{"formula": "BrI3In2KNa", "sg": "Pm, No. 6", "xc": "HSE", "density ρ [g/cm³]": 3.808, "⟨dNN⟩ [Å]": 3.229, "lattice constant a [Å]": 8.368, "lattice parameter b [Å]": 4.851, "lattice constant c [Å]": 8.474, "interaxial angle β in the conventional cell [°]": 107.5}
{"formula": "intermetallic HfAg2In", "sg": "F-43m, No. 216", "xc": "rMS-RPBEl", "electronic DOS in a window of about ±0.2 eV centered on the Fermi energy [states/eV per atom]": 0.481, "⟨vF⟩ [10⁵ m/s]": 5.101}
{"formula": "ScMnPb", "sg": "P63/mmc", "xc": "MACE-MPA-0 (machine-learned potential)", "Debye temperature from elastic wave velocities [K]": 256.9}
{"formula": "platinum nickel aluminum germanide (Pt2Ni4AlGe5)", "sg": "I4/mmm, No. 139", "xc": "HSE", "ΔHf [eV/atom]": -0.21}
{"formula": "scandium gallium aluminum nitride (ScGaAl2N4)", "sg": "Pmm2, No. 25", "case": "-1% biaxial strain in the (001) plane", "xc": "PET-OMAD-S (machine-learned potential)", "strain energy Es [meV/atom]": 1.489, "direction-averaged in-plane stress σip (positive for tension) [GPa]": -2.129}
{"formula": "InSnSb", "sg": "P3m1", "case": "+0.75% uniaxial strain along [0001]", "xc": "DFT-LDA", "electronic DOS in a window of about ±0.2 eV centered on the Fermi energy [states/eV per atom]": 0.394, "⟨vF⟩ [10⁵ m/s]": 9.061, "strain energy Es [meV/atom]": 0.381, "longitudinal stress in uniaxial tension (+) or compression (−) [GPa]": 0.228}
{"formula": "InGa3As2SbP", "sg": "Pm", "xc": "HISS", "computed VBM–CBM gap [eV]": 0.60}
{"formula": "lutetium cobalt hydride (LuCoH6)", "sg": "R-3m, No. 166", "case": "+2.25% biaxial strain in the (0001) plane, other dimensions held", "xc": "mTASK", "computed VBM–CBM gap [eV]": 2.81}
{"formula": "Pt6SiGe", "sg": "I-42m", "xc": "rev-vdW-DF2", "remark": "doubtful: it includes the strain energy of another functional's geometry", "ΔHf [eV/atom]": -0.34}
{"formula": "scandium indium gallium nitride (ScIn4GaN6)", "sg": "C2/m, No. 12", "xc": "GGA-PBEsol", "ΔHf [eV/atom]": -0.21}
{"formula": "zirconium nickel silicide (ZrNiSi4)", "sg": "R-3m, No. 166", "xc": "GGA-PBEsol", "S-wave velocity of the polycrystalline material [km s⁻¹]": 4.009, "Debye temperature from elastic wave velocities [K]": 534.0}
{"formula": "scandium aluminum tungsten oxide (ScAlWO6)", "sg": "P-31c, No. 163", "xc": "GGA-PBEsol", "lowest zone-centre optic mode frequency (negative when imaginary) [cm-1]": 108.3, "average electronic part of the relative permittivity": 5.199, "zero-frequency electronic refractive index (directional average)": 2.280, "optical birefringence (extraordinary minus ordinary)": -0.094}